| compound | symmetry | system | functional | formation energy [eV per atom] | measured |
|---|---|---|---|---|---|
| AgMg2AlSe4 | I-42m, #121 | - | HSE06 | -1.10 | - |
| NiAl8W7O32 | C2, #5 | - | r2SCAN+U | -2.62 | - |
| RbEr2Cu3Se5 | Cmcm | - | r2SCAN+rVV10 | -1.31 | - |
| VCr2C2 | Cmcm, #63 | - | r2SCAN+rVV10 | -0.19 | - |
| Lu6YIn5O18 | Cm, #8 | - | r2SCANh | -2.99 | - |
| LiSc8In23 | P4/mmm | - | r²SCAN | -0.42 | - |
| Sr7CdTi6Ir2O24 | P2, #3 | - | HSE06 | -2.75 | - |
| delafossite cuprous ferrite | R-3m, #166 | - | r2SCAN+U | -1.26 | formation enthalpy -127.3 kcal/mol, or -1.38 eV/atom (single crystal, 298 K) |
| Cu2MgGeTe4 | I-42m | - | r2SCAN+rVV10 | -0.31 | - |
| Ho2Rh3Si5 | Ibam, #72 | - | r²SCAN | -1.02 | - |
| HfTeSe4 | P2/m, #10 | - | r2SCAN+rVV10 | -0.76 | - |
| VRuP | Pnma, #62 | - | r²SCAN | -0.80 | - |
| AuCu3-type TmIn3 | - | - | r²SCAN | -0.48 | - |
| titanium trisulfide | P2_1/m, #11 | - | r2SCAN+rVV10 | -1.16 | - |
| FeNbS3 | P21/m | - | r2SCAN+rVV10 | -0.91 | - |
| GdBiTe3 | R3m | - | r²SCAN | -0.93 | - |
| Ni2CuIn | Fm-3m | - | r²SCAN | -0.04 | - |
| CsK2Cu3As2 | R-3m, #166 | - | r²SCAN | -0.40 | - |
| Cs5GeAs3 | Pnma | - | r²SCAN | -0.57 | - |
| Zr4BN3 | Pm-3m, #221 | - | PBEsol | -1.64 | - |
| Th5RuSb3 | P6_3/mcm, #193 | - | r2SCAN+rVV10 | -0.87 | - |
| BaMg2Cl6 | P-31m | - | r2SCAN+rVV10 | -2.46 | - |
| Co12Al36Br | Cm, #8 | spin polarisation off | r²SCAN | -0.30 | - |
| monoclinic silver dimolybdate | - | - | r²SCAN | -1.60 | - |